Compound & Symmetry & Case & Functional & Result \\
\hline
As$_7$B$_3$Ga$_4$ & R3m & +2% biaxial strain in the (0001) plane, other dimensions held & HSE06 & calculated band gap 0.86 eV \\
NaS$_2$Tb & R$\bar{3}$m & - & r2SCAN & net magnetic moment 1.50 μB/atom \\